{"formula": "NaCl-type TlBr (001) surface", "case": "6.8 Å slab", "xc": "PBE+rVV10L", "remark": "doubtful: it includes the strain energy of another functional's geometry", "specific surface energy [J m⁻²]": 0.12}